Task: estimate the DFT (PBEsol) result for the Nb vacancy at the 1/2⟨111⟩ screw dislocation line in columbium (No. 229) (b = 1/2⟨111⟩, ξ ∥ ⟨111⟩, defect repeated periodically every 8.5 Å along the line).
Answer: distance of its best site from the core's centre 1.8 Å and excess Voronoi volume of its best site in the clean core 2.7 %

Task: estimate the PBE0-D3(BJ)/SMD//B3LYP-D4 result for aqueous Si-N bond scission in SiH(OH)2-NHSiH3 (a cluster representing silicon nitride) by H3PO4 in the presence of H3O⁺ (associative mechanism, 3 additional explicit waters, preformed etchant complex at 1 mol/L) (remark: this method missed its lab check).
Answer: Gibbs energy of the reactant complex relative to the separated reactants (25 °C) 12.8 kJ/mol, Gibbs energy of the first transition state relative to the separated reactants (Si-O forms and H transfer, 25 °C) 18.7 kJ/mol, Gibbs energy of the intermediate relative to the separated reactants (adduct, 25 °C) 1.2 kJ/mol, Gibbs energy of the second transition state relative to the separated reactants (Si-N breaks, 25 °C) 10.1 kJ/mol and Gibbs energy of the product complex relative to the separated reactants (25 °C) -51.8 kJ/mol

Q: What does rev-vdW-DF2//r²SCAN+rVV10 give for the etch step (*O)SiF3 + HF(g) + HF(g) → *OH + HF(g) + SiF4(g) (HF breaking the last Si-O back bond, with a second HF as the proton's relay; once the site has reacted with 2 HF) on amorphous SiO2 terminated with free OH groups at 1.4 per nm² (reaction site: Si, initial bonds to F: 1.56, 1.57 and 1.58 Å, to O: 1.59 Å, bond broken: 1.59 Å, cell area: 1.45 nm²) (remark: not checked against measurements; one patch of a glass that a learned potential made; one site of one small amorphous model; the surface is metastable, as it has a lower form)?
A: The co-adsorption energy of both molecules before reaction (negative if bound) is -1.12 eV, the reaction energy (from the separated reactants to the separated products) is 0.04 eV, the reaction energy (from the separated reactants to the adsorbed products, before desorption) is -0.78 eV and the desorption energy of both gaseous products is 0.82 eV.

Q: What does rev-vdW-DF2 give for the band of the Si-N stretch of NH2 bonded to Si (mixed with the motion of the slab's own bonds; the lower in wavenumber of 2 such; one mode per cell) at the reacting site after the step Ru(chd)(CO)3 → Ru(chd)(CO)2* + CO (chd = 1,3-cyclohexadiene) on β-phase Si3N4 (0001) surface with areal densities of 6.0 NH2/nm² and 6.0 NH/nm² (simulation cell of 1.5 nm²) (remark: the product may have lower forms)?
A: The mean length of the stretching bonds is 1.762 Å.